Simulation summary

Q: What does r²SCAN give for a (010) slab of SnGe3Se3Te (space group Cm, monoclinic) (10.1 Å slab)?
A: The surface formation energy is 0.30 J/m^2.

Q: What does r²SCAN give for a (100) slab of CaMgGe (space group Pnma, orthorhombic) (18.5 Å slab)?
A: The surface formation energy is 0.89 J/m^2.